Calculated properties

## rhombohedral CoNi3 (R-3m), +0.8% biaxial strain parallel to (0001)
EAM (force field) results
softest optical mode frequency at q = 0 (negative if unstable): 20.01 cm^-1

## hexagonal Sc2SbS (P-6m2)
r²SCAN results
cell volume per atom: 22.0 Å3/atom

## PdAlF6 (C2/m)
rVV10 results
cell volume per atom: 12.3 Å3/atom

## monoclinic InAlSe2 (C2/c)
GW (G0W0 from r2SCAN) results
calculated band gap: 1.29 eV

## tetragonal Fr2MoOBr5 (I4mm), at the lattice parameters of Fr2MoOCl5
PBEsol results
maximum local spin moment: 0.429 μ_B

## monoclinic C4O6 (P2_1/c), 2 GPa
r2SCAN+D3(BJ) results
cell volume per atom: 10.1 Å3/atom

## hexagonal Ti2Te (P6_3/mmc)
optB88-vdW results
remark: without LO-TO splitting
maximum zone-center phonon frequency (no LO-TO splitting): 318 cm^-1

## rhombohedral Ga2AlB2N5 (R3m)
PBEsol results
bulk modulus B: 233 GPa

## hexagonal ScTiN (P-6m2)
RPA@r2SCAN results
enthalpy of formation: -1.19 eV per atom

## Pb3HgS2Te2 (P3m1)
PET-OMat-S (machine-learned potential) results
remark: without LO-TO splitting
maximum zone-center phonon frequency (no LO-TO splitting): 212 cm^-1

## trigonal Hf3NbBi2P2 (P3m1)
PBEsol results
bulk modulus B: 126 GPa

## SnSbSe (Pmn21)
PBEsol results
N(E) within ~0.2 eV of EF: 0.424 states/eV per atom
shear modulus (VRH average): 10.67 GPa
Young's modulus E in the Hill approximation: 29.60 GPa
direction-averaged Drude plasma frequency: 3.439 eV
ρ × λ (directional average): 24.47 10⁻¹⁶ Ω m²
νH: 0.387

## Lu2AsBi (R-3m), on the lattice of La2AsBi
MACE-MPA-0 (machine-learned potential) results
softest optical mode frequency at q = 0 (negative if unstable): 48.93 cm^-1

## Cu2ZnGeS3Te (Cm), +4.5% shear strain between [001] and [010]
SevenNet-l3i5+D3(BJ) (machine-learned potential) results
remark: without LO-TO splitting
maximum zone-center phonon frequency (no LO-TO splitting): 337 cm^-1

## cubic SrMgIn2 (Fm-3m)
PBEsol results
shear modulus (VRH average): 14.47 GPa
Young's modulus E in the Hill approximation: 38.39 GPa
c11: 55.59 GPa
c12: 27.69 GPa
c44: 14.82 GPa
νH: 0.327

## monoclinic Ca2VNi2 (C2/m)
PET-OMat-S (machine-learned potential) results
enthalpy of formation: 0.03 eV per atom